First-principles data

Ti(CH3CH(CH2)CH3)I3 adsorbed on Al-terminated γ-TiAl(110)
functional: rev-vdW-DF2
minimum Ti-Ti bond length between adsorbate and surface: 2.74 Å
shortest Ti-Al distance (adsorbate Ti, surface Al): 2.75 Å
shortest C-Al distance (adsorbate C, surface Al): 2.15 Å
shortest I-Al distance (adsorbate I, surface Al): 2.72 Å
r(Ti–C) within the adsorbate: 2.47 Å
r(Ti–H) within the adsorbate: 2.08 Å

Ti(CH3NCH2) adsorbed on Al-terminated Al3Ti(110)
functional: rev-vdW-DF2
minimum Ti-Ti bond length between adsorbate and surface: 2.44 Å
shortest Ti-Al distance (adsorbate Ti, surface Al): 2.68 Å
shortest C-Al distance (adsorbate C, surface Al): 2.18 Å
shortest N-Al distance (adsorbate N, surface Al): 1.95 Å
r(Ti–C) within the adsorbate: 2.25 Å
largest C-H bond length inside the adsorbate: 1.11 Å